ordered Hf₀.₅Zr₀.₅O₂ in Pc, no. 7, La-Sr pair (La_Zr–Sr_Hf), polar orthorhombic, layer-by-layer Hf/Zr ordering on (001), defect charge -1 | r2SCAN | average Bader charge of 2 O atoms 3.2 Å from the defect center: -1.35 e | net atomic charge from Bader analysis for one Zr atom 3.4 Å from the center of the defect: 2.64 e | net atomic charge from Bader analysis for one O atom 3.5 Å from the center of the defect: -1.31 e | net atomic charge from Bader analysis for one O atom 3.6 Å from the center of the defect: -1.35 e | net atomic charge from Bader analysis for one O atom 3.8 Å from the center of the defect: -1.33 e | net atomic charge from Bader analysis for one O atom 3.9 Å from the center of the defect: -1.33 e
hydroxylated β-Ga2O3(010), with 5.8 terminal OH and 5.8 bridging OH per nm², surface O atom (bonded to 2 Ga, and to Ga of the adsorbate; 1.7 Å below the adsorbate-free surface's top heavy atom) beside the adsorbed product of the step O-GaEt2* + O3 → O-GaEt(CH2CH2-OOOH)* (earlier: GaEt3 binds at O-H and loses Et as C2H6), coverage 0.73 per nm² | r2SCAN on r2SCAN+rVV10 geometries (remark: the product may have lower forms) | ground-state Bader charge of O: -1.28 e | O Bader charge (core-hole state, incl. hole charge): -0.78 e
m-hafnium oxide, Sr-Li pair (Sr_Hf–Liᵢ), charge state -1 | r2SCAN | net Bader charge of one oxygen atom located 3.0 Å from the center of the defect, for the lower-valued of 2 kinds of site there: -1.34 e | partial charge q from Bader analysis of one O atom 3.0 Å away from the defect center, the higher in signed value of 2 types there: -1.28 e | net atomic charge from Bader analysis for one O atom 3.3 Å from the center of the defect: -1.28 e | net atomic charge from Bader analysis for one O atom 3.4 Å from the center of the defect: -1.33 e | net atomic charge from Bader analysis for one O atom 3.6 Å from the center of the defect: -1.34 e | net atomic charge from Bader analysis for one O atom 3.7 Å from the center of the defect: -1.35 e
ZrSiO4 in I41/amd, F on O's site next to a vacancy of Zr, charge -1, atom: O with 1 O at 1.49 Å and 1 Si at 1.70 Å, 1.9 Å from the defect | r2SCAN | ground-state Bader charge of O: -0.79 e | Bader charge difference Δq of O (defective minus pristine crystal): 0.69 e
corundum (alumina), C-Zr pair (C_O–Zr_Al), charge state -1 | r2SCAN | partial charge q from Bader analysis of one O atom 3.1 Å away from the defect center, the higher in signed value of 2 types there: -1.62 e | net atomic charge from Bader analysis for one O atom 3.2 Å from the center of the defect: -1.68 e | net atomic charge from Bader analysis for one O atom 3.3 Å from the center of the defect: -1.68 e | net atomic charge from Bader analysis for one O atom 3.6 Å from the center of the defect: -1.68 e | net atomic charge from Bader analysis for one O atom 3.8 Å from the center of the defect: -1.68 e
baddeleyite (zirconia), C-Ti pair (C_O–Ti_Zr), q = -2, 4-fold coordinated O site, host O–Zr bond lengths 2.15–2.27 Å | r2SCAN | net atomic charge from Bader analysis for one O atom 2.2 Å from the center of the defect: -1.34 e | net Bader charge of one oxygen atom located 2.3 Å from the center of the defect, for the lower-valued of 2 kinds of site there: -1.34 e | partial charge q from Bader analysis of one O atom 2.3 Å away from the defect center, the higher in signed value of 2 types there: -1.26 e | net atomic charge from Bader analysis for one O atom 2.4 Å from the center of the defect: -1.27 e | average Bader charge of 2 Zr atoms 2.6 Å from the defect center: 2.52 e | net atomic charge from Bader analysis for one Zr atom 2.9 Å from the center of the defect: 2.53 e
hydroxylated (0001) surface of hexagonal La₂O₃ with 10.0 OH groups per nm², O atom (in CHO2; bonded to C, and to La of the surface; accepting an H bond from O) of the adsorbed product of the step OH* + HCOOH → O2CH* + H2O, adsorption density 0.83 nm⁻² | r2SCAN on r2SCAN+rVV10 geometries (remark: one of several forms of this termination; the surface is metastable, as it has a lower form; the product may have lower forms) | ground-state Bader charge of O: -1.26 e
SiO₂(101) (α-cristobalite, single SiOH: 4.9 nm⁻²), surface O atom (bonded to H and Si, and to Fe of the adsorbate; level with the adsorbate-free surface's top heavy atom) beside the adsorbed product of the step O-Fe(C5H5)* + O3 → O-Fe(C5H5O3)* (earlier: FeCp2 binds at O-H and loses Cp as CpH), adsorption density 0.61 nm⁻² | r2SCAN on r2SCAN+rVV10 geometries (remark: the product may have lower forms; less sure, as electrons probably drifted into a level that the hole pulls down) | O Bader charge (core-hole state, incl. hole charge): -0.89 e
fluorinated ZnO(101̄0) surface of wurtzite, 11.9 F per nm², O atom (bonded to H and C; donating an H bond to O) of intact adsorbed hexafluoroacetylacetone (enol), adsorption density 0.75 nm⁻² | r2SCAN on r2SCAN+rVV10 geometries (remark: the surface is metastable, as it has a lower form; at best metastable, as a reacted form is lower; a bond of the surface opens) | ground-state Bader charge of O: -1.20 e
pristine Ir(111), O atom (in C10H9Co2O4; bonded to C; O-C 1.14 Å; one of 2 alike) of reacted dicobalt hexacarbonyl tert-butylacetylene (split into C10H9Co2O4 (on Ir), 2 × CO (on Ir) and H (on Ir)), adsorption density 0.63 nm⁻² | r2SCAN on r2SCAN+rVV10 geometries (remark: other products may be lower) | ground-state Bader charge of O: -1.12 e | difference between the highest and lowest initial-state O 1s shifts of like atoms: 0.06 eV
bixbyite indium oxide, Hf-F pair (Hf_In–Fᵢ), q = 0, 6-fold coordinated In site, host In–O bond lengths 2.13–2.23 Å | r2SCAN | net atomic charge from Bader analysis for one O atom 5.8 Å from the center of the defect: -1.29 e
bare W(110), O atom (bonded to C and Al, and to W of the surface) of intact adsorbed AlMe2(OiPr), coverage 0.88 per nm² | r2SCAN on r2SCAN+rVV10 geometries (remark: at best metastable, as a reacted form is lower) | ground-state Bader charge of O: -1.34 e | O Bader charge (core-hole state, incl. hole charge): -0.83 e | adsorbate's uptake of Bader electrons in response to core ionisation (overstates the charge transfer): 0.66
bare In0.5Ga0.5As(110), O atom (bonded to C, and to Ga of the surface; accepting an H bond from O) of intact adsorbed acetylacetone (enol), coverage 0.69 per nm² | r2SCAN on r2SCAN+rVV10 geometries (remark: the alloy is an ordered stand-in) | ground-state Bader charge of O: -1.24 e